Simulation summary

Ca3CuRh [#59] by r2SCAN -> mean Bader basin volume (Ca) 16.6 Å³, mean Bader basin volume (Rh) 39.9 Å³, mean Bader basin volume (Cu) 36.4 Å³
zirconia [#85] by r2SCAN -> electron density of states mass 1.7 m_e, effective density of conduction states at 300 K 5.3e+19 per cm³, distance to the next conduction band 0.02 eV, hole mass 2.4 m_e, hole density of states mass 5.5 m_e, effective density of valence states at 300 K 3.3e+20 per cm³